Simulation summary

r2SCAN gives H_i defect in amorphous In-Ga-Zn oxide, cation ratio In:Ga:Zn = 3:1:2 (charge -1, H coordinated by Zn at 1.82 Å and In at 1.90 Å, nearest-neighbour O of H at 2.40 Å) (remark: a learned potential made the glass; this method's wavenumbers just missed their lab check) an ω_max of H (harmonic) of 1235 cm^-1 and a Bader charge of H of -0.43 e.
r2SCAN+rVV10 predicts that lone ruthenium atom on a free-standing one-layer 1H-WSe2 membrane with one vacant Se column (two Se atoms missing) (at the first-order saddle point of the penetration path) has an absolute out-of-plane displacement from the sheet mid-plane of 0.00 angstrom, a Bader charge of Ru of -0.46 e, a Hirshfeld magnetic moment of Ru of 1.03 μ_B, a total spin moment of the cell of 2 μ_B, a distance of closest approach between Ru and W atoms of 2.29 angstrom and an energy required to deform the sheet of 4.31 eV.
HSE06 predicts that an O vacancy near the interface of amorphous Al2O3 on amorphous InGaZnO4 (2.5 Å into the amorphous InGaZnO4 from interface 2, at a site bonded to 1 Ga + 2 In + 1 Zn) (remark: one site in one model) has a total spin magnetisation in charge state 0 of 0.00 μ_B and a shortest Ga-In distance across the vacancy in charge state 0 of 2.69 angstrom.
RPBE//rev-vdW-DF2 predicts that CNH on the (0001) surface of cobalt (remark: the same calculation in rev-vdW-DF2 missed its lab check) has a ΔE_f (vs. CH4(g), NH3(g), H2(g)) of 2.41 eV.
r2SCAN with a full core hole predicts that an O atom (of a hydroxyl; neighbours Ga at 1.92 Å (which has 5 O), In at 2.21 Å (6 O), In at 2.52 Å (6 O); H at 0.969 Å; 0.97 Å from the defect) at interstitial H (charge +1; as a hydroxyl; nearest metals Ga at 2.4 Å, In at 2.6 Å, Ga at 2.9 Å, In at 3.0 Å and In at 3.2 Å) in amorphous ternary oxide containing indium and gallium in a mole ratio of 1 to 1 (remark: such values missed their lab check; a learned potential made the glass) has a chemical shift of the O K absorption edge onset vs. the same atom with the defect absent of 2.25 eV and an O K-edge NEXAFS centroid shift referenced to the same atom without the defect of 1.04 eV.
rev-vdW-DF2 gives the reaction CH3NHCH2* → CH3NHCH* + H* on Ni(111) a carbon-hydrogen distance in the activated complex (bond being broken) of 1.71 angstrom, a transition-state imaginary-mode wavenumber with immobile slab atoms, sign dropped of 816 cm^-1, a q_Bader(ads) at the TS of -0.21 e and a ZPE correction to the forward barrier of -0.13 eV.
ωB97X-D3(BJ) predicts that gaseous Si(allyl)F3⁻ (doublet, anion of: (allyl)trifluorosilane) (remark: the ion is at best metastable) has a smallest F-Si-allyl angle of 104 degrees and a largest F-Si-allyl angle of 133 degrees.
r2SCAN+rVV10 gives hydroxylated α-Al2O3(0001), with 15.3 bridging OH per nm², after replacing 0.7 OH per nm² by Br (1.37 nm² cell) a vacuum level shift relative to the unmodified surface, referenced to the electrostatic potential deep in the slab of 1.03 eV.
r2SCAN gives Cl_N in AlN (aluminum nitride) (most stable configuration of each charge state) (remark: not checked against measurements) a V_rel (q = +2, E_F = VBM) of 12.2 Å^3, a ΔV_rel (q = +2, E_F = E_C) of 25.7 Å^3, a gradient of formation energy against tensile biaxial strain, (001) plane, charge +2, p-type limit (E_F at VBM) of -71 meV/% and a ∂E_form/∂ε for [100] uniaxial loading with free lateral relaxation, tensile strain positive, charge +2, Fermi energy at the VBM of -25 meV/%.
optB88-vdW//rev-vdW-DF2 predicts that H transfer to the surface, AlH2(N(CH3)3)* → AlH(N(CH3)3)* + H*, on W(110) (remark: this method puts whole depositions too far uphill) has a Δ_rE for separately adsorbed species of -0.13 eV.
r2SCAN+rVV10 predicts that a top Al atom (originally bonded to 5 F) carrying 1 hfac (the surface has 1 F fewer) on alpha-AlF3(11-20) (surface area of 1.39 nm² per cell) has a net Bader charge on the Al atom of 2.65 e, a summed ligand Bader charge of -0.86 e, an outward movement of the Al atom of 0.10 angstrom, a shortest Al-surface bond distance, d_min of 1.81 angstrom and a number of remaining Al–surface bonds of 4.
PBEsol predicts that wurtzite-type Al0.67Sc0.33N with lanthanum substituted on 8.33% of the cation sites ((0001) epitaxial film, -1% biaxial strain, alloy modeled by one Al28Sc16La4N48 SQS) (remark: not checked against measurements) has a longitudinal acoustic velocity along c (open circuit) of 8.00 km s⁻¹.
PBE0-D3(BJ)//ωB97X-D3(BJ) predicts that the gas-phase dissociation HfMe(OMe) → Hf(OMe) + CH3 (remark: not checked against measurements) has a BDE(0 K) of 2.86 eV.
HISS predicts that a regular Si-Si bond near the interface of SiO2 on Si(001) under 1.5% biaxial tension (1.6 Å into the Si from interface 1, at a site bonded to 1 O + 3 Si, Fermi level at the VBM of Si) (remark: one site in one model; not checked against measurements) has an energy to form charge state 0 from the neutral as-built site of 0.00 eV.
r2SCAN-D4//ωB97X-D3(BJ) predicts that the gas-phase silylation reaction Nb(CH3)3Cl2 + Si2H6 → Nb(SiH3)(CH3)3Cl + SiH3Cl (remark: not checked against measurements) has an enthalpic barrier at 298 K from infinitely separated reactants along the singlet reaction path of 169.7 kJ/mol.
ωB97M-V//PBE0-D3(BJ) gives the gas-phase reaction W(NtBu)2(OiPr)2 → W(NtBu)2(OH)(OiPr) + propene (remark: not checked against measurements) a ΔH_rxn at 298 K of 72.0 kJ/mol, a G(products) − G(reactants) at 298 K and 1 bar of 16 kJ/mol, a G(products) − G(reactants) at 500 K and 1 bar of -26 kJ/mol and a G(products) − G(reactants) at 700 K and 1 bar of -67 kJ/mol.
HSE06 + Boltzmann transport with a constant mean free path predicts that rhombohedral InHg (R-3m) (r2SCAN-relaxed structure) (remark: the same calculation in r2SCAN missed its lab check) has a low-field ordinary Hall constant at 295 K for a field applied along the a direction (positive if hole-like) of -0.350 ×10⁻¹⁰ m³/C, a low-field ordinary Hall coeff. (295 K, B ∥ c, n-type negative) of -0.316 ×10⁻¹⁰ m³/C and an ordinary R_H at 295 K (low-field limit, directional average, negative if electron-like) of -0.339 ×10⁻¹⁰ m³/C.
r2SCAN on HSE06 geometries predicts that W_i in Si (silicon) (charge +1, spin 1/2, about C3v symmetry, nucleus: Si with 4 Si at 2.34 to 2.47 Å and 1 W at 2.44 Å, 2.44 Å from the atom with the most spin, mean of 3 alike) (remark: sensitive to the k-mesh; the isotropic part lacks core polarization) has a ²⁹Si isotropic hyperfine coupling constant of 2.54 MHz and an anisotropic ²⁹Si hyperfine constant b (A∥ = a + 2b) of -1.32 MHz.
harmonic transition-state theory on RPBE//rev-vdW-DF2 gives Si2H6_ad + I_ad → SiH3SiH2_ad + HI_ad on TiSi(210) (Si-terminated, b < c < a) (remark: an adsorbate has partly split; the barrier may be far too high, as the path may not begin at the reactant's lowest pose; only an estimate, as no saddle converged) a log10 k_fwd (s⁻¹ per site, unit coverages) at 200 °C of -6.1, a log10 k_fwd (s⁻¹ per site, unit coverages) at 300 °C of -2.5 and a log10 k_fwd (s⁻¹ per site, unit coverages) at 400 °C of 0.1.
rev-vdW-DF2//r2SCAN+rVV10 gives the reaction [C3H8N]* + HfCp(NMe2)3 → NMe2* + [C3H8N]Hf(C5H5)(NMe2)2* (HfCp(NMe2)3 = (cyclopentadienyl)tris(dimethylamido)hafnium) at a full inhibitor layer of trimethylamine (bound by NMe3 → C3H8N* + ½ H2; 3.2 per nm²) on clean (0001) surface of ruthenium (A = 1.57 nm² per cell) (remark: not checked against measurements; an unconfirmed saddle) a transition-state energy referenced to the reactants at infinite separation of 1.85 eV and a transition-state energy relative to the adsorbed state of 2.56 eV.
rev-vdW-DF2 gives SiH4 adsorbed on Rh(111) already carrying 4.0 Cl adatoms per square nanometre (in-plane cell area 1.01 nm²) (remark: an adsorbed state may be short-lived; it may split as it lands) a net adsorbate charge (Bader partitioning of the electron density) of 0.10 e, a change in surface work function after adsorption of -0.34 eV and a top harmonic vibrational frequency of the adsorbed species of 2204 cm^-1.
r2SCAN+rVV10//rev-vdW-DF2 predicts that 3R-zirconium dichloride (R3m) (remark: not checked against measurements) has a free energy of formation at 200 °C from solid zirconium and Cl2 gas at 1 bar, with harmonic phonons of -1.736 eV per atom, a free energy of formation at 300 °C from solid zirconium and Cl2 gas at 1 bar, with harmonic phonons of -1.676 eV per atom and a free energy of formation at 400 °C from solid zirconium and Cl2 gas at 1 bar, with harmonic phonons of -1.616 eV per atom.
DD-r2SCAN + one-dimensional multiphonon theory with HSE06 coupling predicts that N_i in beta-gallium(III) oxide (C2/m) (total spin moment of 1 μB in the +2 charge state and 2 μB in the +1 charge state, with a metastable structure in the +2 charge state) (remark: the host also self-traps holes; from an extrapolated curve; other routes probably dominate; the repulsion is overstated; such values missed their lab check badly, and real capture can be far faster) has a hole-capture cross section of the +1 charge state at room temperature, direct multiphonon process of 1.4e-20 cm².
r2SCAN predicts that Mg_Zr in orthorhombic ZrO2 (zirconium dioxide) (Pca21) (remark: this charge state isn't settled) has a Bader charge of the Mg atom in charge state +1 of 1.77 e.
r2SCAN+rVV10 predicts that trisilylamine adsorbed on hydroxylated rutile SnO2(110), with 4.7 terminal OH and 4.7 bridging OH per nm² (coverage 0.78 per nm², intact) (remark: at best metastable, as a reacted form is lower in r2SCAN+rVV10) has a Bader net charge on the adsorbed molecule or its fragments of 0.03 e and a vacuum level shift ΔE_vac due to adsorption of 0.04 eV.
r2SCAN+rVV10 gives HCOOH adsorbed on hydroxylated monoclinic HfO2(-111), with 2.3 terminal OH and 2.3 bridging OH per nm² (coverage 0.76 per nm², intact) (remark: at best metastable, as a reacted form is lower in r2SCAN+rVV10) an E_def(surface) of 0.31 eV, a deformation energy of the adsorbate of 0.20 eV, an interaction energy of the deformed adsorbate and surface of -1.99 eV, a nonlocal dispersion component of E_ads of -0.25 eV, a change in vibrational zero-point energy (ZPE) due to adsorption of 0.05 eV and a top harmonic vibrational wavenumber of the adsorbate of 3093 cm^-1.
r2SCAN-D4//ωB97X-D3(BJ) gives the dipolar dissociation (DD) channel e⁻ + SiHFClBr → H⁻ + [SiFClBr]⁺ + e⁻ (gas phase) (remark: not checked against measurements) a thermodynamic threshold energy at 0 K of 11.20 eV.
r2SCAN+rVV10//rev-vdW-DF2 gives the Langmuir–Hinshelwood step Ru(CH3CH(CH2)CH3)F4(ad) + H(ad) → RuF4(ad) + CH3CH(CH3)CH3(ad) on RuAl(100) with Al termination (remark: the same calculation in rev-vdW-DF2 missed its lab check; the saddle is only one stage's, and another may be higher; a much lower path may exist; DFT didn't follow the whole path) an E_TS − E_IS, with the reactants adsorbed separately as the initial state of 1.07 eV.
optB88-vdW//rev-vdW-DF2 gives CH2NH* → CH2* + NH* on Al/Co-terminated CoAl(110) (remark: the same calculation in rev-vdW-DF2 missed its lab check) a reaction barrier measured from the adsorbed reactant of 1.07 eV and a transition-state energy referenced to the vapor-phase reactant of -0.80 eV.
HSE06 predicts that interstitial F in zinc-blende InP (F-43m) has a distance between F and its nearest neighbor P in the +1 charge state of 1.71 angstrom and a distance between F and its nearest neighbor In in the -1 charge state of 2.40 angstrom.
r2SCAN predicts that an O atom (bonded to 1 In and 2 Ga; 2.79 Å from the defect) at an O vacancy holding two H (charge +2; as one H on metal and a hydroxyl; the missing O was bonded to 2 In and 1 Ga; nearest metals Ga at 1.8 Å, In at 2.3 Å, In at 2.4 Å, Ga at 3.2 Å and In at 3.4 Å) in underdense amorphous InGaZnO4 of density 5.24 g/cm³ (remark: such values missed their lab check; a learned potential made the glass) has a C_Q (e²qQ/h) of ¹⁷O of 5.04 MHz and an EFG tensor asymmetry of 0.65.
ωB97M-V//ωB97X-D3(BJ) predicts that the gas-phase dissociation BMe(NMe2)⁺ → B(NMe2)⁺ + CH3 (remark: not checked against measurements) has a dissociation energy (T = 0 K) of 5.72 eV.